Within rev-vdW-DF2, CH<sub>2</sub>OH(ads) on PhEt/Ru(10-15) (PhEt coverage 1.8 nm⁻²) (1.69 nm² cell, PhEt: ethylbenzene) is found to have a minimum adsorbate–surface C–Ru distance of 2.15 Å, a minimum adsorbate–surface H–Ru distance of 1.89 Å, a longest C-H bond length in the adsorbate of 1.19 Å, a C–O bond length in the adsorbate of 1.42 Å and an O–H bond length in the adsorbate of 0.99 Å.
a single Mo adatom on Co(0001) with 0.25 ML Pt substituted into the top layer was studied in RPBE (remark: functionals disagree on its spin; the added element's arrangement is assumed), where its energy change for site exchange with a surface atom equals -0.341 eV.
Within r2SCAN-D4/SMD//B3LYP-D4, the aqueous cleavage of the Si-O bond of Si(CH3)3-OSi(CH3)2(OSi(CH3)3) by OH⁻ (with 3 extra explicit water molecules and 1 M etchant, via an associative route) (remark: this method missed its lab check; the change with temperature is unreliable) is found to have a common logarithm of the transition-state theory (TST) rate per bond per second in 1 molar etchant at 80 °C of -1.9.
Within r2SCAN-D4//ωB97X-D3(BJ), gaseous GeH3(SiH3) (name: (silyl)germane) (remark: this method's mean absolute error is over its lab check's limit) is found to have a vertical ionization energy of 10.32 eV.
Within DFT-r2SCAN, an O vacancy with added 2 H near the interface of monoclinic HfO2(001) on amorphous SiO2 (0.5 Å into the monoclinic HfO2 from interface 2) (remark: one site in one model; a metastable level in HSE06; the passivant doesn't stay bonded at the defect; a nearby site is lower; a lower state of another sort isn't counted; includes a wider rearrangement of the stack; the same calculation in HSE06 missed its lab check) is found to have a thermodynamic transition level ε(+4/+3) referenced to the valence band maximum of monoclinic HfO<sub>2</sub> of 2.10 eV and a thermodynamic transition level ε(+3/+2) referenced to the valence band maximum of monoclinic HfO<sub>2</sub> of 0.71 eV.
Within transition-state theory on r2SCAN+rVV10, the reaction Mo(PhEt)2 → C16H19Mo* + H* (by C-H scission; Mo(PhEt)2 = bis(ethylbenzene)molybdenum) at a full inhibitor layer of (dimethylamino)trimethylsilane (bound by SiMe3(NMe2) → SiC5H14N* + ½ H2; 2.0 per nm²) on clean (110) surface of tungsten (1.48 nm² surface unit cell, gas-phase pressure of 10 Pa) (remark: not checked against measurements; an unconfirmed saddle; other bonds change too; the inhibitors move aside, over an unknown barrier; with estimated vibrations) is found to have an Arrhenius activation energy referenced to the adsorbed state at 250 °C of 0.78 eV, a log10 of the prefactor of the reaction from the adsorbed state in s⁻¹ at 250 °C of 11.6, a log10(k/s⁻¹) from the adsorbed state at 250 °C of 4.2 and a log k<sub>b</sub> (base 10, backward reaction, s⁻¹) at 250 °C of 7.4.
Within r2SCAN+rVV10, the reaction O-SiH2(NEt2)* + OH → O-SiH(NEt2)* + H2O (hydrogen abstraction by a radical; following O-H* + SiH2(NEt2)2 → O-SiH2(NEt2)* + HNEt2; the grafted Si is bonded to one O of the surface) on hydroxylated α-cristobalite SiO<sub>2</sub>(101) (single silanols, 4.9 OH/nm²) (simulation cell of area 1.63 nm²) is found to have a change in zero-point energy from isolated reactants to isolated products of 0.09 eV.
Within HSE06 on r2SCAN geometries, an O atom (bonded to 3 In and 1 Zn at 2.06 to 2.24 Å) in amorphous In-Ga-Zn oxide (In:Ga:Zn = 3:1:2) (defect-free, quenched sample 1) (remark: such values missed their lab check; a learned potential made the glass; the sign means little, as η is near 1) is found to have a NQCC C_Q for ¹⁷O of 1.37 MHz.